Compound & Space group & Case & Functional & Ionisation energy [eV] \\
\hline
RbLiMoO$_{4}$ (rubidium lithium molybdate) & Cc & (31$\bar{1}$) surface plane, O termination above O, from the bulk band edges & HSE06 & 8.25 \\